First-principles data

Formula  Case  Theory  Remark  Result
the gas-phase reaction SiF3(NEt2) → SiF3 + NEt2  -  ωB97M(2)//PBE0-D3(BJ)  not checked against measurements  bond dissociation enthalpy at 298 K 441.3 kJ/mol
unsupported (001) nanosheet comprising 8 cationic layers of orthorhombic Pca21-HfO₂  polar direction c, 26 Å² surface cell with 1 F⁻ attached to the positive face and 1 O exchanged for F on the negative face  r2SCAN+rVV10  not checked against measurements  mean bond length of F bound to 2 cations (at the polarization's negative face) 2.13 Å; mean Bader charge of F bound to 2 cations (at the polarization's negative face) -0.76 e; mean bond length of O bound to 2 cations (at the polarization's negative face) 1.98 Å; mean Bader charge of O bound to 2 cations (at the polarization's negative face) -1.20 e; mean bond length of O bound to 3 cations (at the polarization's negative face) 2.16 Å; mean Bader charge of O bound to 3 cations (at the polarization's negative face) -1.35 e
O(2×1)/Mo(110) with threefold-hollow adsorption at θ_O = 0.5  C atom (in C6H15O3Si; bonded to 2 H, O and C; one of 3 alike) of reacted Si(OEt)4 (split into C6H15O3Si (on Mo and O) and C2H5O (on Mo)), adsorbate coverage of 0.89 per nm²  r2SCAN ΔSCF on r2SCAN+rVV10 geometries  its lab check passed, but had no case like this; other products may be lower; the hole is probably overscreened in this small cell  core-level C 1s binding energy (from the Fermi level, calibrated to one measured line) 286.73 eV
beta-Si₃N₄  Si-site C complexed with Si-site Al (CSi–AlSi), charge -1, atom: C with 4 N at 1.45 to 1.58 Å, part of the defect  r2SCAN ΔSCF  such values missed their lab check  core-level C 1s binding-energy shift (relative to C on Si's site at charge 0) -0.67 eV; initial-state part of the C 1s shift (relative to C on Si's site at charge 0) -0.69 eV; final-state (screening) part of the C 1s shift (relative to C on Si's site at charge 0) 0.02 eV
Ti-doped polar orthorhombic HfO₂ (Pca2₁) with Ti on 9.38% of cation sites  0 GPa, one Hf₂₉Ti₃O₆₄ quasirandom supercell, lowest of the unconstrained ferroelectric switching paths found, 32 formula units  r2SCAN+rVV10  the saddle is unconfirmed  volume per cation site (at the transition state) 34.65 Å³; computed band gap (at the transition state) 3.84 eV
Mg_i in amorphous Si₃N₄  q = +2, average of the lowest-energy sites of the cells  r2SCAN meta-GGA  a learned potential made the glass; the guest binds to a flaw of the glass in some cells  Bader charge of Mg 1.73 e; net spin moment 0 μB
α-quartz SiO₂  interstitial O complexed with Si-site Hf (Oᵢ–Hf_Si), defect charge of -2  r2SCAN meta-GGA  such values missed their lab check  initial-state O 1s binding-energy shift from the perfect crystal (one atom 0.6 Å from the defect's centre) -3.49 eV; initial-state O 1s binding-energy shift from the perfect crystal (one atom 1.9 Å from the defect's centre) -3.01 eV; initial-state O 1s binding-energy shift from the perfect crystal (one atom 2.7 Å from the defect's centre, the lower in value of 2 sorts there) -2.36 eV; initial-state O 1s binding-energy shift from the perfect crystal (one atom 2.7 Å from the defect's centre, the higher in value of 2 sorts there) -1.53 eV; initial-state O 1s binding-energy shift from the perfect crystal (one atom 2.8 Å from the defect's centre, the lower in value of 2 sorts there) -2.91 eV; initial-state O 1s binding-energy shift from the perfect crystal (one atom 2.8 Å from the defect's centre, the higher in value of 2 sorts there) -1.57 eV
the reaction MoO2Cl2* → MoOCl2* + O* on Mo/N-terminated β-Mo2N(001)  -  rev-vdW-DF2  this method puts whole depositions too far uphill  reaction energy (each species adsorbed separately) 1.11 eV